crystal; space group; case; theory; result
YCu2O4; I41/a; Zr substituting for Y, 1 in 4; HSE06; "average DOS within approximately ±0.4 eV of the Fermi level 0.080 states/eV per atom; spin polarization P close to the Fermi level 99.94 %; total magnetization of the cell 5 μB; largest atomic spin magnetic moment 0.673 μB"
monoclinic Co4Pd2PtMn2; C2/m; -; PBEsol; "average DOS within approximately ±0.4 eV of the Fermi level 1.238 states/eV per atom; spin polarization P close to the Fermi level -23.43 %; maximum phonon frequency at Γ (simulation cell) 264.7 1/cm; largest atomic spin magnetic moment 3.280 μB; alloy formation enthalpy from the C2/m parent compounds Co4Pd3Mn2 and Co4Pt3Mn2 3.024 meV per atom"
monoclinic SrCa2YPt; P2/m; W at the Sr position, 1 out of 6; LDA; average DOS within approximately ±0.4 eV of the Fermi level 0.941 states/eV per atom
triclinic Be4Sn4P4BiSb3; P1; -; PBEsol; "average DOS within approximately ±0.4 eV of the Fermi level 0.060 states/eV per atom; alloy formation enthalpy from the Cc parent compounds BeSnPBi and BeSnPSb 1.077 meV per atom"